formula, symmetry, system, theory, computed electronic band gap [eV], expt.
In2CdSiO6, R3, -, B3LYP, 3.40, -
Na3Rb2CsP2, R-3m, using the CsRb2Na3As2 cell parameters, PBEsol+D3(BJ), 0.34, -
MgTiCu2Ga2, P-3m1, -, WC+SOC, 0.00, -
PbO, Pnma, -3% biaxial strain in the (100) plane, LDA, 1.52, unstrained PbO (phase not stated): band gap = 2.8 eV
AgLiSe, F-43m, -, PBEsol, 0.00, -
CdSiBi2, I-42d, -1% [100] uniaxial strain, sX-LDA, 0.00, -
Ga2Al3P5, R3m, -, HSE06, 2.17, -
Y2Se2Te, Immm, -, GAM, 1.61, -
ScAl3N4, Amm2, -, GW (G0W0@HSE06), 4.56, -
rhombohedral WS2, -, -, DSH, 1.60, optical gap = 2.07 eV (3R)
ZnAu3Ag2, P4/mmm, -, HSE06, 0.00, -
trirutile Ta2ZnO6, -, -1.5% [001] uniaxial strain, DD-r2SCANH, 5.05, unstrained Ta2ZnO6 (Pbcn): band gap = 4.36 eV